Computed values

| Compound | Space group | Case | Theory | Remark | Result |
|---|---|---|---|---|---|
| SbH4Br | P4/nmm | - | vdW-DF3-opt1 | - | volume 14.5 Å^3/atom |
| CaLaAuZn(1 1 0) | F-43m, No. 216 | 5.2-Å-thick slab | HSE06 | doubtful: it includes the strain energy of another functional's geometry | surface energy 0.75 J/m² |